* NiAl (nickel monoaluminide) (Pm-3m), oxygen trapped by the aluminum vacancy: r2SCAN+rVV10 on rescaled r2SCAN geometries (remark: not checked against measurements; the lone vacancy reconstructs, with one Ni atom moved from its own site to a site of Al) log₁₀(N_vac/N_host) for a trapped O fraction of 0.5 at T = 100 °C -21.1, log₁₀(N_vac/N_host) for a trapped O fraction of 0.5 at T = 400 °C -11.3, log₁₀(N_vac/N_host) for a trapped O fraction of 0.5 at T = 800 °C -6.8
* AuAl2 (Fm-3m), O trapped at a vacancy of Al: PBEsol on rescaled r2SCAN geometries (remark: not checked against measurements) log₁₀(N_vac/N_host) for a trapped O fraction of 0.5 at T = 100 °C -15.9, log₁₀(N_vac/N_host) for a trapped O fraction of 0.5 at T = 400 °C -8.8, log₁₀(N_vac/N_host) for a trapped O fraction of 0.5 at T = 800 °C -5.6